compound	symmetry	system	method	remark	result	measured
ZrTaSi2	R-3m	-	PBE	-	directionally averaged resistivity–mean free path product 13.04 10⁻¹⁶ Ω m²; basal-plane ρλ 12.87 10⁻¹⁶ Ω m²; (ρλ)_c 13.39 10⁻¹⁶ Ω m²; Poisson's ratio from the Hill-averaged bulk and shear moduli 0.315; longitudinal sound velocity vl (polycrystalline) 5.316 km s⁻¹; S-wave velocity of the polycrystalline material 2.761 km s⁻¹	-
CdZnSi2O6	R3	ε_biax = +4.5% in the (0001) plane, all other strains zero	r2SCAN	-	avg. NN distance rNN 1.882 Å; minimum distance from Si to its nearest neighbors 1.788 Å; distance from silicon to the furthest atom in its first coordination sphere 1.914 Å	-
NiPO3	C2/m	-	rev-vdW-DF2	-	mean radius of the first coordination shell around the oxygen site 1.566 Å	-
In3GaAlN5	R3m	-	MACE-MPA-0+D3(BJ) (machine-learned potential)	-	bulk modulus K 127 GPa	-
layered perovskite KLaTiO4	-	-	LDA	-	hole effective mass (harmonic mean over directions) 3.988 mₑ	-
CoPt	Pm-3m	-	PBEsol	without LO-TO splitting	top zone-centre optical mode 208 1/cm	-
CoPd	P4/mmm	spins antiparallel between neighbouring (110) planes	PBEsol	-	density of states within about 0.4 eV of the Fermi energy 2.250 states/eV per atom; largest single-site spin moment (m_max) 1.536 μB	CoPd (phase not stated): ordered moment = 2 μB (for Co, neutron diffraction)
CdSnMoO6	P312	-	r2SCAN	-	calculated minimum direct band gap 2.465 eV	-